{"compound": "hydroxylated anatase TiO2(001), with 4.7 terminal OH per nm²", "system": "N atom (in C8H25N4Ti; bonded to H, 2 C and Ti; donating an H bond to O) of reacted Ti(NMe2)4 (turned into C8H25N4Ti (with H from the slab, on O)), coverage 0.78 per nm²", "method": "HSE06 ΔSCF on r²SCAN+rVV10 geometries", "remark": "its lab check passed, but had no case like this; the real surface's full reconstruction is left out; other products may be lower", "core-level N 1s binding energy (from the vacuum level of the adsorbate-free surface, calibrated to one measured line) [eV]": 405.70}